{"compound": "SiO2(101) (α-cristobalite, single SiOH: 4.9 nm⁻²)", "system": "surface O atom (bonded to H and Si, and to Hf of the adsorbate; level with the adsorbate-free surface's top heavy atom) beside the adsorbed product of the step O-Hf(NEt2)3* + H2O → O-Hf(NEt2)2(OH)* + HNEt2 (earlier: Hf(NEt2)4 binds at O-H and loses NEt2 as HNEt2), coverage 0.61 per nm²", "method": "HSE06 ΔSCF on r2SCAN+rVV10 geometries", "remark": "its lab check passed, but had no case like this; the product may have lower forms", "core-level O 1s binding energy (from the vacuum level of the adsorbate-free surface, calibrated to one measured line) [eV]": 538.84, "core-level O 1s binding-energy shift (relative to the substrate's own line) [eV]": 0.88}